First-principles data

Calculations on a random mixed crystal of LuNi0.75Rh0.25O3 (Pnma) with r2SCAN+U yield an average magnitude of the local Ni spin moment (atomic spheres) of 1.33 μ_B and an average magnitude of the local Rh spin moment (atomic spheres) of 0.46 μ_B. With r2SCAN+rVV10, we obtain for a random mixed crystal of Pb0.867Rh0.133Se (Fm-3m) (remark: The cell didn't keep the structure that is given, since its atoms moved up to 1.2 Å from their sites, so its values are those of a distorted form) an average magnitude of the local Rh spin moment (atomic spheres) of 0.32 μ_B. With r2SCAN+U, we obtain for a random mixed crystal of V0.75Ti0.25O2 (Pmma) (remark: The cell didn't keep the structure that is given, since the atoms of one kind of site moved 0.11 Å together, so its values are those of a distorted form) an average magnitude of the local V spin moment (atomic spheres) of 0.81 μ_B. Calculations on a random mixed crystal of CaFe0.75Mg0.25Si2O6 (C2/c) with r2SCAN+U yield an average magnitude of the local Fe spin moment (atomic spheres) of 3.45 μ_B.